DFT (r2SCAN) run on Sn at the Σ13 (31-40)[0001] symmetric tilt grain boundary in hcp Ru, most stable site, one solute atom per 0.83 nm² finished: shortest Sn-Ru distance from the solute = 2.70 Å, Bader charge of the Sn solute = 0.60 e, Voronoi volume of the Sn solute = 16.8 Å³